DFT results

compound & system & method & length of the zinc–nitrogen bond to the ligand [angstrom] & shortest Zn–O(water) distance [angstrom] & maximum Zn–O(water) bond length [angstrom] \\
\hline
aqueous-phase [Zn(C₂H₃N)(H₂O)₅]2+ & octahedral, singlet, ligand bound by 1 N; ligand, in any protonation state: acetonitrile & B3LYP-D4/C-PCM with no outer waters & 2.091 & 2.130 & 2.145 \\